{"compound": "M-YTaO4 (010)", "space_group": "C2/c", "system": "slab thickness = 5.5 Å", "method": "BLYP", "electron affinity χ [eV]": 2.72}
{"compound": "Hf1 S2 Te2 Zr1", "system": "neutral Te vacancy defect (next to 1 Hf and 2 Zr) in a sheet, 36-atom host supercell", "method": "DFT-HSE06", "remark": "doubtful", "electron affinity χ [eV]": 4.47}